Q: What does PBEsol+SOC give for As2Mn2Sr [P-3m1] (on the lattice of SrMn2P2)?
A: The net spin moment is 0.75 μ_B/atom.

Task: estimate the PBEsol result for BaCuGe3 [I4mm].
Answer: incompressibility 70 GPa